Ni2RhSc3Ge3 (Amm2) by r²SCAN → cell length a 3.900 Å, unit cell dimension b 11.09 Å, unit cell dimension c 6.547 Å, crystallographic density Dx 6.722 g cm⁻³, average nearest-neighbor distance 2.563 Å, minimum first-shell distance around Sc 2.713 Å